DFT results

Within DFT-PBEsol, Ti₄Cu₂Co (No. 166) is found to have a formation energy of 0.0 eV/atom.
NiAg6Al (P4/mmm) was studied in DFT-HSE06, where its formation energy equals 0.1 eV/atom.
AgCuNi₁₂Pd₂ (No. 65) was studied in DFT-r2SCAN, where its formation energy equals 0.1 eV/atom.
Within DFT-HSE06, TaCuSi (P63/mmc) is found to have a formation energy of -0.2 eV/atom.
Cu₂MgO₃ (No. 59) was studied in DFT-PBEsol, where its formation energy equals -1.3 eV/atom.
Within DFT-r2SCAN, SrPt2SiGe (I4mm) is found to have a formation energy of -0.9 eV/atom.
Within PET-OMat-S+D3(BJ) (machine-learned potential), CdN6 (P21/c) is found to have a formation energy of 0.3 eV/atom. Measurements on CdN6 (Pbca) find a formation enthalpy of 107.8 kcal/mol, or 0.6678 eV/atom (298 K).
Within DFT-PBEsol, Y3IrCuNiAl3 (P-62c) is found to have a formation energy of -0.6 eV/atom.
ZnLa₃O (No. 221) was studied in DFT-r2SCAN, where its formation energy equals -1.4 eV/atom.
W2Ti2STe7 (P3m1) was studied in vdW-DF3-opt2 (remark: doubtful: it includes the strain energy of another functional's geometry), where its formation energy equals -0.4 eV/atom.
NbTi₃C₂N₂ (No. 160) was studied in SCAN+rVV10 (remark: doubtful: it includes the strain energy of another functional's geometry), where its formation energy equals -1.4 eV/atom.
LiMgLa2Ir2Si4 (C222) was studied in TM (remark: doubtful: it includes the strain energy of another functional's geometry), where its formation energy equals -0.8 eV/atom.